We ran PBEsol+DMFT on Ta2Mo2C3 (P-1) and found that its largest long-lived d-shell local moment in the paramagnetic state is 0.083 Bohr magnetons and its largest instantaneous d-shell magnetic moment is 1.741 Bohr magnetons.
We ran PET-OMat-S (machine-learned potential) on the tetragonal SnV (110) surface (I4/mmm) (9.0 Å slab) and found that its surface energy γ is 1.16 J/m2.